DFT results

| Compound | Case | Method | Remark | Result |
|---|---|---|---|---|
| amorphous SiO₂ with 4.1 OH/nm² | reaction MoOF4 → MoOF3* + F* at a full inhibitor layer of (dimethylamino)trimethylsilane (bound by SiMe3(NMe2) + H* → SiC3H9* + C2H7N; 2.8 per nm²), in-plane cell area 1.45 nm², pressure of the gas 10 Pa | transition-state theory on r²SCAN+rVV10 | not checked against measurements; an unconfirmed saddle; one patch of a glass that a learned potential made; the slab has a lower form; with estimated vibrations | log10 of the prefactor of the reaction from the adsorbed state in s⁻¹ at 400 °C 10.4; log10(k/s⁻¹) from the adsorbed state at 400 °C 3.3 |
| a 3-layer stack of MoS2 in AbA CaC AbA stacking | sites lettered from the bottom, anions in capitals, doped by two symmetric gates, carriers at 300 K, atoms held fixed, steps are vacuum above minus below, each extrapolated to the plane midway between the outermost atoms | r²SCAN+rVV10 | this method missed its lab check | step in electrostatic potential with 3×10¹³ free holes per cm² 0.0 mV; step in electrostatic potential with 1×10¹³ free holes per cm² 0.0 mV; step in electrostatic potential with 0.3×10¹³ free holes per cm² 0.0 mV; potential step at charge neutrality 0.0 mV; ΔV at ne = 0.3×10¹³ cm⁻² 0.0 mV; ΔV at ne = 1×10¹³ cm⁻² 0.0 mV |
| gas-phase reaction Si(nPr)(NMe2)3 → SiH(NMe2)3 + propene | - | ωB97M(2)//PBE0-D3(BJ) | not checked against measurements | ΔH_rxn at 298 K 118.3 kJ mol⁻¹ |
| (0001) surface of β-Si₃N₄ covered by 6.0 NH₂ and 6.0 NH per nm² | reaction N-H* + SiH4 → N-SiH3* + H2 (first ligand exchange), A = 1.50 nm² per surface cell | rev-vdW-DF2//r²SCAN+rVV10 | r2SCAN+rVV10 missed its lab check on barriers | ΔE‡ (from the adsorbed state) 1.44 eV; relative energy of the transition state (zero = separated reactants) 1.26 eV; activation energy of the reverse reaction starting from the adsorbed products 1.87 eV; energetic span δE, max(Ej − Ei) with state j after state i, desorption included 1.44 eV |